{"formula": "tetragonal yttrium cobalt silicide (YCoSi)", "sg": "P4/nmm", "case": "(100) slab, 7.8 Å film", "xc": "LDA", "D(E) averaged from about 0.2 eV below to about 0.2 eV above E_F [states/eV per atom]": 0.655}